crystal	space group	case	method	length of lattice vector a [Å]	c [Å]	mean dopant–neighbour distance over the 8 closest atoms [Å]	volume change per atom [%]
Ti2IrPdCu2Al2	P-4m2	Au substituting for Pd, 1 in 4	r²SCAN	4.304	6.114	2.679	0.633